Formula & Case & Method & Remark & C_Q (e²qQ/h) of ¹¹⁵In [MHz] \\
\hline
amorphous InGaZnO$_4$ & In atom (bonded to 5 O; 2.72 Å from the defect) at interstitial H (charge -1; as H on metal; nearest metals In at 2.1 Å, In at 2.1 Å, Zn at 2.7 Å, Ga at 2.7 Å and In at 2.7 Å) & HSE06 on r²SCAN geometries & such values missed their lab check, which had only other elements; a learned potential made the glass; usually not the lowest form at this charge & 159 \\